DFT results

B₇NP₆ in I4̄m2, +3% biaxial strain in the (001) plane, other dimensions held
functional: optB88-vdW
computed smallest direct gap: 0.816 eV

Y₆PbGe₃Si₄ in P1, -3% biaxial strain in the (001) plane
functional: MACE-MPA-0 (machine-learned potential)
volume: 22 Å³ per atom

Cs₂AuIrCl₆ in Fm3̄m
functional: AM05
remark: doubtful: it includes the strain energy of another functional's geometry
formation energy: -0.9 eV per atom

Mg₃Hg₂SeTe₄ in R3m, -2% biaxial strain in the (0001) plane
functional: DFT-HSE06
volume: 32 Å³ per atom

Tl₂ZnF₄ in I4/mmm, +2% biaxial strain in the (001) plane, other dimensions held
functional: HSEsol
computed smallest direct gap: 4.949 eV
median energy of the optical transitions: 8.786 eV

Ga₄AlInN₆ in Cmmm, -0.8% uniaxial strain along [001]
functional: PET-OMat-S (machine-learned potential)
remark: without LO-TO splitting
highest zone-center phonon: 681 cm⁻¹

Si₂PN₃ in P2₁, on the lattice of Ge2PN3
functional: GW (G0W0@HSE06)
onset of strong absorption (10 per μm): 3.599 eV
reflectance at 589 nm: 20.92 %
refractive index at 589 nm: 2.686
extinction coefficient at 589 nm: 0.000
refractive index at 193 nm: 2.695
extinction coefficient at 193 nm: 1.638

Hg4SSeTe2 in I-4, +1.6% biaxial strain in the (100) plane
functional: DFT-HSE06
computed band gap: 0.0 eV

Fe₆PtPd in Fm3̄m
functional: MACE-MPA-0 (machine-learned potential)
formation energy: 0.0 eV per atom

Ta₄RuCo₇ in P2/m, -1.2% biaxial strain in the (001) plane
functional: SevenNet-0 (machine-learned potential)
energy relative to the unstrained cell: 2.274 meV/atom
mean in-plane stress, positive in tension: -2.356 GPa

Rh₃IrAl₄ in P4/mmm
functional: MS1
formation energy: -1.2 eV per atom

WAu5 in P-62m
functional: MN12-L
reflectance at 589 nm: 50.02 %
refractive index at 589 nm: 3.625
extinction coefficient at 589 nm: 2.760
refractive index at 193 nm: 1.380
extinction coefficient at 193 nm: 2.044

La₄Pt₂Pd₂As₃P in Pmm2
functional: DFT-PBEsol
density: 9.122 g/cm³
mean distance to the nearest neighbour: 2.695 Å

palmierite-type Ba₃Nb₂O₈, -0.5% biaxial strain in the (0001) plane
functional: DFT-r2SCAN
hole mass (harmonic mean over directions): 1.643 m_e
energy relative to the unstrained cell: 0.433 meV/atom
mean in-plane stress, positive in tension: -0.513 GPa

KCaHgSb in P4̄3m, on the lattice of KBaHgSb
functional: DFT-PBEsol
electron effective mass: 0.46 electron masses

Hf4TiMo in Amm2, at 4 GPa
functional: optB88-vdW
density of states within about 0.2 eV of the Fermi level: 1.198 states/eV per atom